{"formula": "AsCl3 (arsenic(III) chloride)", "sg": "P21/c, monoclinic", "case": "under 8 GPa pressure", "xc": "rev-vdW-DF2", "electron effective mass [electron masses]": 1.21}
{"formula": "magnesium beryllium zinc telluride (MgBe2Zn3Te6)", "sg": "P3m1, trigonal", "xc": "DFT-r2SCAN", "remark": "doubtful", "electron effective mass [electron masses]": 0.41}
{"formula": "ordered Mo0.75W0.25O3", "sg": "Cm, monoclinic", "case": "under biaxial strain of +1% in the (001) plane", "xc": "DFT (LDA)", "remark": "doubtful", "electron effective mass [electron masses]": 0.99}
{"formula": "HInO3S", "sg": "P-1, triclinic", "xc": "DFT-r2SCAN", "electron effective mass [electron masses]": 0.77}